DFT results

- BaCuO3Sr in Pmmn, orthorhombic: SevenNet-l3i5 (machine-learned potential) ΔEf -2.0 eV atom⁻¹
- ordered BeCd0.5Zn0.5Te0.5Se1.5 in Cm, monoclinic: DFT-PBEsol ΔEf -0.6 eV atom⁻¹
- Cu3InO2 in R-3m, rhombohedral: DFT (r2SCAN) ΔEf -0.5 eV atom⁻¹
- C6Mo3Nb2Zr in P2/m, monoclinic: MACE-MPA-0 (machine-learned potential) ΔEf -0.3 eV atom⁻¹
- B2Ga2PSb3 in Fmm2, orthorhombic: DFT-PBE ΔEf 0.2 eV atom⁻¹
- Ba2O6SnZr in Fm-3m, cubic: DFT (r2SCAN) (remark: doubtful: it includes the strain energy of another functional's geometry) ΔEf -3.0 eV atom⁻¹
- tetragonal Cu2HgI4: SevenNet-0 (machine-learned potential) ΔEf -0.4 eV atom⁻¹
- CuK2Na3Sb2 in R3m, rhombohedral: SevenNet-0 (machine-learned potential) ΔEf -0.4 eV atom⁻¹
- SrBiO2Br in Cmcm: DFT (LDA) ΔEf -2.3 eV atom⁻¹
- S3SeTaW in C2/m, monoclinic, ultrathin sheet, 1 layer: rev-vdW-DF2 (remark: doubtful: it includes the strain energy of another functional's geometry) ΔEf -0.9 eV atom⁻¹
- Ga3As2Sb in Imm2: DFT-PBEsol ΔEf -0.2 eV atom⁻¹
- Hf2S6Ti in C2/m, monoclinic: DFT (r2SCAN) (remark: doubtful: it includes the strain energy of another functional's geometry) ΔEf -1.7 eV atom⁻¹